Task: estimate the PBEsol result for tetragonal (P42/nmc) Hf0.5Zr0.5O2 with Ge on 6.25% of the cation sites (clamped to the polar phase's (001) plane at -2% biaxial strain, in its own lowest orientation, one quasi-random Hf15Zr15Ge2O64 cell) (remark: not checked against measurements).
Answer: mean optical permittivity 5.34

Task: estimate the r²SCAN+rVV10 result for polar orthorhombic (Pca21) ZrO2 with Tb on 6.25% of the cation sites and compensating vacancies on 1.56% of the O sites (stress-free, one quasi-random Zr30Tb2O63 cell) (remark: not checked against measurements).
Answer: mean optical permittivity 4.98

Q: What does r²SCAN+rVV10 give for Sc-Ta co-doped m-ZrO2 (P21/c), 6.25 cat% Sc and 6.25 cat% Ta (stress-free, one quasi-random Zr28Sc2Ta2O64 cell) (remark: not checked against measurements)?
A: The mean optical permittivity is 4.92.

Q: What does r2SCAN give for polar Pca2₁ Hf0.5Zr0.5O2 with cation-site La and anion-site F fractions of 3.12% and 1.56% respectively (stress-free, one quasi-random Zr16Hf15LaO63F cell) (remark: not checked against measurements)?
A: The mean optical permittivity is 4.84.

Task: estimate the HSE06 result for Pca2₁ HfO2 with 18.8% Y on cation sites, compensated by vacancies on 4.69% of O sites (stress-free, one quasi-random Hf26Y6O61 cell) (remark: not checked against measurements; the polar phase is strongly distorted).
Answer: mean optical permittivity 4.24

Q: What does HSE06 give for the monoclinic P21/c phase of ZrO2 with 6.25% substitutional Mo on the cation sublattice, compensated by vacancies on 3.12% of the same sublattice (stress-free, one quasi-random Zr29Mo2O64 cell) (remark: not checked against measurements)?
A: The mean optical permittivity is 4.61.

Q: What does r2SCAN give for polar orthorhombic Hf0.5Zr0.5O2 (space group Pca2_1) with 3.12% of the cations replaced by Ga and 3.12% by Ta (stress-free, one quasi-random Hf15Zr15GaTaO64 cell) (remark: not checked against measurements)?
A: The mean optical permittivity is 4.88.

Q: What does LDA give for tetragonal (P42/nmc) HfO2 with Eu on 6.25% of the cation sites and compensating vacancies on 1.56% of the O sites (stress-free, one quasi-random Hf30Eu2O63 cell) (remark: not checked against measurements; the tetragonal cell is distorted, and is tetragonal only on average; the cell is held, and may deform if free)?
A: The mean optical permittivity is 5.15.

Q: What does r2SCAN give for monoclinic HfO2, space group P21/c, doped with manganese (6.25% of cation sites) and containing 3.12% compensating oxygen vacancies (stress-free, one quasi-random Hf30Mn2O62 cell) (remark: not checked against measurements)?
A: The mean optical permittivity is 4.51.

Task: estimate the HSE06 result for monoclinic (P21/c) ZrO2 with Y on 6.25% and Gd on 6.25% of cation sites and compensating vacancies on 3.12% of O sites (stress-free, one quasi-random Zr28Y2Gd2O62 cell) (remark: not checked against measurements).
Answer: mean optical permittivity 4.37

Task: estimate the LDA result for tetragonal P42/nmc HfO2 (stress-free) (remark: not checked against measurements).
Answer: mean optical permittivity 5.22

Task: estimate the r2SCAN result for tetragonal (P42/nmc) Hf0.5Zr0.5O2 co-doped with 6.25 at.% Gd and 6.25 at.% Ta (cation basis) (stress-free, one quasi-random Hf14Zr14Gd2Ta2O64 cell) (remark: not checked against measurements; the tetragonal cell is distorted, and is tetragonal only on average).
Answer: mean optical permittivity 4.87

Q: What does r2SCAN give for tetragonal (P42/nmc) ZrO2 with Sm on 18.8% of the cation sites and compensating vacancies on 4.69% of the O sites (stress-free, one quasi-random Zr26Sm6O61 cell) (remark: not checked against measurements; the tetragonal cell is distorted, and is tetragonal only on average; the cell is held, and may deform if free; nearer to cubic than to tetragonal)?
A: The mean optical permittivity is 4.88.

Task: estimate the PBEsol result for Er-doped tetragonal (P42/nmc) Hf0.5Zr0.5O2 with Er on 6.25% of cation sites and compensating vacancies on 1.56% of O sites (clamped to the polar phase's (111) plane at +2% biaxial strain, in its own lowest orientation, one quasi-random Hf15Zr15Er2O63 cell) (remark: not checked against measurements; the tetragonal cell is distorted, and is tetragonal only on average).
Answer: mean optical permittivity 5.25

Task: estimate the LDA result for tetragonal (P42/nmc) Hf0.5Zr0.5O2 co-doped with 6.25 at.% Ge and 6.25 at.% Ti (cation basis) (stress-free, one quasi-random Hf14Zr14Ge2Ti2O64 cell) (remark: not checked against measurements; the tetragonal cell is distorted, and is tetragonal only on average; the cell is held, and may deform if free; the atoms moved further after the cell was relaxed, which leaves some stress).
Answer: mean optical permittivity 5.42

Task: estimate the r2SCAN result for tetragonal (P42/nmc) Hf0.5Zr0.5O2 with Ge on 25% of the cation sites (stress-free, one quasi-random Hf12Zr12Ge8O64 cell) (remark: not checked against measurements; the tetragonal cell is distorted, and is tetragonal only on average; the cell is held, and may deform if free).
Answer: mean optical permittivity 4.67

Task: estimate the r²SCAN+rVV10 result for polar orthorhombic (Pca21) Hf0.5Zr0.5O2 with B on 12.5% of the cation sites and compensating vacancies on 3.12% of the O sites (stress-free, one quasi-random Hf14Zr14B4O62 cell) (remark: not checked against measurements).
Answer: mean optical permittivity 4.54

Q: What does PBEsol give for m-HfO2 (P21/c) with 12.5 cat.% Ce clustered on adjacent cation sites (stress-free, Hf28Ce4O64 cell) (remark: not checked against measurements)?
A: The mean optical permittivity is 5.26.

Q: What does PBEsol give for La,Y-codoped t-Hf0.5Zr0.5O2 (P42/nmc) with 3.12% La and 3.12% Y on the cation sublattice and 1.56% of O sites vacant for charge compensation (stress-free, one quasi-random Hf15Zr15LaYO63 cell) (remark: not checked against measurements; the tetragonal cell is distorted, and is tetragonal only on average; the cell is held, and may deform if free; the atoms moved further after the cell was relaxed, which leaves some stress)?
A: The mean optical permittivity is 5.28.

Task: estimate the PBEsol result for Lu-doped tetragonal (P42/nmc) Hf0.5Zr0.5O2 with Lu on 12.5% of cation sites and compensating vacancies on 3.12% of O sites (stress-free, one quasi-random Hf14Zr14Lu4O62 cell) (remark: not checked against measurements; the tetragonal cell is distorted, and is tetragonal only on average).
Answer: mean optical permittivity 5.24

Q: What does PBEsol give for HfO2, tetragonal, S.G. P42/nmc, 6.25% of cation sites occupied by Ce (clamped to the polar phase's (001) plane at -1% biaxial strain, in its own lowest orientation, one quasi-random Hf30Ce2O64 cell) (remark: not checked against measurements)?
A: The mean optical permittivity is 5.37.

Q: What does r²SCAN+rVV10 give for tetragonal (P42/nmc) Hf0.5Zr0.5O2 co-doped with 9.38 at.% Ga and 9.38 at.% V (cation basis) (stress-free, one quasi-random Hf13Zr13Ga3V3O64 cell) (remark: not checked against measurements; the tetragonal cell is distorted, and is tetragonal only on average)?
A: The mean optical permittivity is 5.03.

Task: estimate the PBEsol result for oxygen-deficient, aluminum-doped ZrO2 in the tetragonal P42/nmc structure (compensating vacancies on 3.12% of O sites, dopants on 12.5% of cation sites and filling one by one the adjacent cation layers stacked along b of the polar cell) (stress-free, Zr28Al4O62 cell) (remark: not checked against measurements).
Answer: mean optical permittivity 5.30

Task: estimate the r²SCAN+rVV10 result for monoclinic (P21/c) HfO2 with La on 6.25% and Y on 6.25% of cation sites and compensating vacancies on 3.12% of O sites (stress-free, one quasi-random Hf28La2Y2O62 cell) (remark: not checked against measurements).
Answer: mean optical permittivity 4.52